DFT results

formula & system & functional & remark & result \\
\hline
amorphous Al2O3 between TaN(001) electrodes with 4.8 more O per nm² & model's 8 Al atoms bonded to six O in the amorphous Al2O3 in a stack & PBEsol on r2SCAN geometries & atoms' shifts narrowly missed their lab check; one small model of the interface; the stack has a lower, rebuilt form; the shift's zero is unsure by a few tenths of an eV; the frozen core made Al's shifts 12% off in test molecules & mean Al 2p binding energy shift in the initial-state approximation, relative to the average binding energy in amorphous Al$_2$O$_3$ at 3–5.5 Å from the metal 0.07 eV; min. initial-state Al 2p BE shift vs. the mean BE in a-Al$_2$O$_3$, 3–5.5 Å from the metal -0.57 eV; maximum initial-state contribution to the Al 2p binding-energy shift, measured from the mean line 3 to 5.5 Å into the amorphous Al$_2$O$_3$ from the metal 0.64 eV \\
gas-phase ion-pair formation e⁻ + Mo(vinyl)F5 → Mo(vinyl)F4⁺ + F⁻ + e⁻ & - & ωB97M-V//ωB97X-D3(BJ) & not checked against measurements & E$_{th}$ (thermochemical, 0 K) 8.89 eV \\